* ZrPd6Ga (P4/mmm), neutral Pd-on-Ga antisite, 32-atom cell, from the pure elements: hybrid DFT (HSE06) (remark: doubtful: it includes the strain energy of another functional's geometry) defect formation energy 2.58 eV